Computed values

[WC] Ba4PbAt4, (001)-oriented film, about 11 Å thick (on the ordered crystal's own axes), with I for the outermost At: ionisation energy = 3.1 eV
[DFT (PBEsol)] ordered Sn0.25Si0.25Ge0.5 [P-3m1], (10-10)-oriented surface, 10.7 Å film, hydrogen-capped: ionisation energy = 4.3 eV
[DFT (PBEsol)] YScN2 [C2/m], (010) surface, 9.9 Å film: ionisation energy = 3.2 eV
[DFT (PBEsol)] CaO3, (010)-oriented film, about 9 Å thick, with Se for the outermost O: ionisation energy = 5.9 eV
[optB88-vdW] Ge2BiSb3Te8 [Pm], ultrathin sheet, 1 layer (remark: doubtful): ionisation energy = 5.3 eV
[WC] magnesium hafnate (MgHfO3) [R-3], (10-11)-oriented surface, 4.4 Å film: ionisation energy = 5.4 eV
[HSE12s] NbSe2Cl2 [P-1], ultrathin sheet, 1 layer: ionisation energy = 6.0 eV
[HSE06+D3] HfZrTiS6 [Cm], ultrathin sheet, 2 layers: ionisation energy = 6.8 eV
[r2SCAN-L] ordered WS1.5Te0.5 [Cm], ultrathin sheet, 1 layer (remark: doubtful): ionisation energy = 5.8 eV
[r2SCAN meta-GGA] WAlO4 [C2/m], (110)-oriented surface, 14.5 Å film: ionisation energy = 5.6 eV
[BLYP+D3] gallium(III) chloride (GaCl3), ultrathin sheet: ionisation energy = 7.6 eV
[DFT (PBEsol)] CsReF6 [R-3], (11-20)-oriented surface, 4.0 Å film: ionisation energy = 5.3 eV
[r2SCAN meta-GGA] SnGe2 [Imma], (001)-oriented surface, 12.0 Å film, hydrogen-capped: ionisation energy = 4.3 eV
[rMS-RPBEl] SnZrBr6 [R-3], (11-20)-oriented surface, 17.1 Å film: ionisation energy = 6.6 eV
[DFT (PBEsol)] ordered PbSe0.5Te0.5 [Pmn21], (010)-oriented surface, 12.6 Å film: ionisation energy = 4.4 eV
[DFT (PBEsol)] OsBiSe [P21/c], (010)-oriented surface, 6.4 Å film: ionisation energy = 4.5 eV
[DFT (PBEsol)] Rb2SnZn2Te4 [C2/m], (010) surface, 6.7 Å film: ionisation energy = 3.2 eV
[HISS] indium(III) phosphide (InP) [P42/mnm], (001)-oriented surface, 14.6 Å film: ionisation energy = 5.8 eV; vs lab value: InP (F-43m): ionisation energy 5.85 eV
[HSE06 hybrid DFT] TaAsO5, (100)-oriented film, about 10 Å thick (on the ordered crystal's own axes): ionisation energy = 8.9 eV
[HSE06 hybrid DFT] Cd4ZnSeTe4 [R3m], (11-20) surface, 6.7 Å film: ionisation energy = 5.8 eV
[DFT-LDA] InGaN2, (100) film, about 8 Å thick ({11-20} on the underlying hexagonal axes), with Sc for the outermost In: ionisation energy = 4.8 eV
[r2SCAN meta-GGA] Ge3O4 [Pbam], (010)-oriented surface, 12.5 Å film: ionisation energy = 6.0 eV
[r2SCAN+rVV10] Pb3Sn2SSe4 [I4/mmm], (100)-oriented surface, 4.2 Å film: ionisation energy = 4.9 eV
[r2SCAN meta-GGA] Y2AsSb, (11-20) film, about 8 Å thick (on the ordered crystal's own axes), with Lu for the outermost Y: ionisation energy = 4.3 eV
[PBEsol+D3] caesium hexafluorobromate (CsBrF6) [R-3m], (11-20)-oriented surface, 8.6 Å film: ionisation energy = 7.8 eV
[r2SCAN meta-GGA] Cd3O2Cl2 [P21/c], (001)-oriented surface, 8.9 Å film: ionisation energy = 6.7 eV
[HSEsol] Cs2CaF4 [I4/mmm], (001)-oriented surface, 14.7 Å film: ionisation energy = 7.4 eV
[mBEEF] ordered K0.5Li0.5Br [Cmcm], (010)-oriented surface, 21.7 Å film: ionisation energy = 7.1 eV
[DFT (PBEsol)] ordered LiBr0.5I0.5 [Cm], (010)-oriented surface, 6.5 Å film: ionisation energy = 6.5 eV
[HSE06 hybrid DFT] Ag2CdSiSe2Te2 [Fmm2], (110)-oriented surface, 9.1 Å film: ionisation energy = 5.7 eV
[HLE17] SrSeO4 [I41/a], (001) surface, 6.1 Å film: ionisation energy = 9.0 eV
[HSE06 hybrid DFT] Sr2FeAuO6 [R-3], (11-20)-oriented surface, 11.2 Å film (remark: not the ground state): ionisation energy = 6.8 eV